With RPBE//r²SCAN+rVV10, we obtain for the reaction AsH2C(CH3)3(g) + Cl* → AsHC(CH3)3* + HCl(g) (exchange with a surface group; the molecule's H atom bonds to the surface group's Cl atom, and the rest of the molecule stays on the surface) at a surface In atom on mixed-dimer InP(001)-(2×4) surface, otherwise clean (H* on a neighboring P, 2.77 nm² periodic cell) (remark: not checked against measurements; a higher saddle may lie on the way; the barrier may be largely the molecule's release from another site) an activation barrier (from the adsorbed state) of 1.59 eV, a transition-state energy (relative to the separated reactants) of 1.61 eV, a reverse barrier (from the adsorbed products) of 0.15 eV and an overall barrier (largest rise from any state to a later one, desorption included) of 1.61 eV.

Calculations on Co on Zr's site in monoclinic ZrO2 (P21/c) (charge +2, spin 5/2, about C1 symmetry, nucleus: O with 1 Co at 1.99 Å and 3 Zr at 2.22 to 2.67 Å, 1.99 Å from the atom with the most spin) with HSE06 (remark: a lower, rearranged state exists; the ground state is unsure) yield a net p spin on the atom (in its PAW sphere) of 0.076 electrons.